DFT results

Within HSE, RbSnSb (R3m, No. 160) is found to have a calculated band gap Eg of 0.83 eV.
Fr2AgInF6 (Fm-3m, No. 225) was studied in r²SCAN, where its VB1–VB2 splitting equals 0.00 eV.
Ag5Al (Pmmn) was studied in r²SCAN, where its CIELAB lightness equals 90, its a* (CIELAB colour) equals 4, its color parameter b* equals 11 and its chroma C* equals 12.
KRaTaS4 (P21/m, No. 11) was studied in HSE, where its calculated band gap Eg equals 3.55 eV.